{"formula": "CaLaFeTaO6", "sg": "Pc", "xc": "HSE06 hybrid DFT", "computed Eg [eV]": 3.06}